Simulation summary

formula, space group, system, theory, remark, result
4H-SiC, -, "F-F pair (F_C–F_i), in its lowest form at each charge", DD-r²SCAN, not checked against measurements, "lowest principal value of the defect elastic dipole, q = +2, Fermi energy at the valence-band maximum (expansion positive) 5.5 eV; median eigenvalue of Pij for q = +2 and EF = Ev (positive = lattice expansion) 10.5 eV; most positive principal value of the elastic dipole tensor for charge state +2, Fermi level pinned at the VBM (positive for an expansive defect) 27.8 eV"
AlN, -, "Al antisite on the N site, in its lowest form at each charge", DD-r²SCAN, not checked against measurements, "lowest principal value of the defect elastic dipole, q = +1, Fermi energy at the valence-band maximum (expansion positive) 21.8 eV; median eigenvalue of Pij for q = +1 and EF = Ev (positive = lattice expansion) 21.8 eV; most positive principal value of the elastic dipole tensor for charge state +1, Fermi level pinned at the VBM (positive for an expansive defect) 29.0 eV"
HfO2, Pca2_1, "Si-Si pair (Si_Hf–Si_Hf), in its lowest form at each charge", DD-r²SCAN, not checked against measurements, "lowest principal value of the defect elastic dipole, q = -2, Fermi energy at the valence-band maximum (expansion positive) 11.5 eV; median eigenvalue of Pij for q = -2 and EF = Ev (positive = lattice expansion) 15.6 eV; most positive principal value of the elastic dipole tensor for charge state -2, Fermi level pinned at the VBM (positive for an expansive defect) 16.9 eV"
β-Si3N4, P6_3/m, "Cr substitutional on Si, in its lowest form at each charge", HSE06 hybrid DFT, the supercell may bias an open shell's anisotropy; not checked against measurements, "lowest principal value of the defect elastic dipole, q = -1, Fermi energy at the valence-band maximum (expansion positive) 7.3 eV; median eigenvalue of Pij for q = -1 and EF = Ev (positive = lattice expansion) 10.7 eV; most positive principal value of the elastic dipole tensor for charge state -1, Fermi level pinned at the VBM (positive for an expansive defect) 19.1 eV"